Simulation summary

* Ca3Zn3BiAs2H3 in R3, No. 146, at the lattice parameters of Ca3Zn3BiSb2H3: r²SCAN (remark: without LO-TO splitting) top optical phonon 1326 cm⁻¹